{"compound": "Ca5Ti2N6", "space_group": "P-1", "method": "r²SCAN", "stiffness coefficient c44 [GPa]": 47.8, "stiffness coefficient c55 [GPa]": 27.6, "stiffness coefficient c66 [GPa]": 56.1, "stiffness coefficient c14 [GPa]": -2.3, "stiffness coefficient c15 [GPa]": -16.4, "stiffness coefficient c16 [GPa]": 6.7}
{"compound": "O2Se", "space_group": "Cc", "method": "r2SCAN+rVV10", "remark": "elastically unstable", "stiffness coefficient c11 [GPa]": 43.9, "stiffness coefficient c12 [GPa]": 7.4, "stiffness coefficient c13 [GPa]": 11.3, "stiffness coefficient c22 [GPa]": 37.0, "stiffness coefficient c23 [GPa]": 12.1, "stiffness coefficient c33 [GPa]": 24.3}
{"compound": "AuV", "space_group": "C2/m", "method": "r²SCAN", "stiffness coefficient c46 [GPa]": -4.6}
{"compound": "P3S2TeY6", "space_group": "C2/m", "method": "r²SCAN", "stiffness coefficient c44 [GPa]": 84.8, "stiffness coefficient c55 [GPa]": 48.9, "stiffness coefficient c66 [GPa]": 43.4, "stiffness coefficient c15 [GPa]": 21.3, "stiffness coefficient c25 [GPa]": -9.3, "stiffness coefficient c35 [GPa]": -7.1}